Simulation summary

Crystal & Symmetry & Functional & Remark & Result \\
\hline
orthorhombic BeZn$_4$SeTe$_4$ & Imm2, no. 44 & TASK & - & hole eff. mass (directional harmonic avg.) 0.304 m_e \\
tetragonal LaScO$_2$Te & I4mm, no. 107 & DFT-LDA & - & hole eff. mass (directional harmonic avg.) 0.453 m_e \\
orthorhombic BaCd$_2$F$_6$ & Immm, no. 71 & r2SCAN meta-GGA & doubtful & hole eff. mass (directional harmonic avg.) 4.655 m_e \\
K3AuSeS & R3c & DFT-LDA & doubtful & hole eff. mass (directional harmonic avg.) 2.788 m_e \\
orthorhombic ZnAsP & I2$_1$2$_1$2$_1$, no. 24 & r2SCAN meta-GGA & - & hole eff. mass (directional harmonic avg.) 0.241 m_e \\
rhombohedral AuAlSe$_2$ & R-3m, no. 166 & MS-PBEl & - & hole eff. mass (directional harmonic avg.) 0.523 m_e \\
Mg3ZnSi2O8 & Cm & r²SCAN+D4 & doubtful & hole eff. mass (directional harmonic avg.) 2.105 m_e \\
monoclinic Lu$_2$Sn$_2$O$_7$ & C2/m, no. 12 & DFT (PBEsol) & - & hole eff. mass (directional harmonic avg.) 2.023 m_e; shear modulus (VRH average) 36.75 GPa; Young's modulus (Voigt–Reuss–Hill average) 99.78 GPa; Hill-averaged Poisson ratio 0.357; polycrystalline longitudinal sound velocity 4.922 km s⁻¹ \\
AuAsO4 & I-4 & DFT (PBEsol) & doubtful: two programs disagree under PBEsol & hole eff. mass (directional harmonic avg.) 3.426 m_e \\
tetragonal Ca$_2$SrZr$_2$O$_7$ & I4/mmm, no. 139 & r2SCAN meta-GGA & - & hole eff. mass (directional harmonic avg.) 1.389 m_e \\
triclinic Mg$_2$Cd$_2$Zn$_2$Se$_3$S$_3$ & P1, no. 1 & r2SCAN meta-GGA & - & hole eff. mass (directional harmonic avg.) 0.430 m_e; highest Γ-point phonon frequency of the simulation cell 348.9 1/cm; E$_{mix}$ (ref. MgCdZnSe$_3$ and MgCdZnS$_3$, both Cm) 1.625 meV per atom \\
tetragonal SrCu$_2$SiS$_4$ & I-42m, no. 121 & DFT (PBEsol) & doubtful & hole eff. mass (directional harmonic avg.) 0.692 m_e \\
tetragonal Ca$_4$AsS$_2$Cl & I4/mmm, no. 139 & WC & - & hole eff. mass (directional harmonic avg.) 0.479 m_e \\
monoclinic Sn$_2$Si$_3$Ge$_3$ & Cm, no. 8 & r2SCAN meta-GGA & - & hole eff. mass (directional harmonic avg.) 0.103 m_e; highest Γ-point phonon frequency of the simulation cell 462.9 1/cm; E$_{mix}$ (ref. SnSi$_3$ and SnGe$_3$, both Cm) -6.433 meV per atom \\
monoclinic LuInO$_2$F$_2$ & Pc, no. 7 & r²SCAN+D4 & doubtful & hole eff. mass (directional harmonic avg.) 1.592 m_e; E$_{mix}$ (ref. InOF and LuOF, both P21/c) 22.98 meV per atom \\
AgAl2Se3I & Cm & DFT-LDA & - & hole eff. mass (directional harmonic avg.) 0.970 m_e \\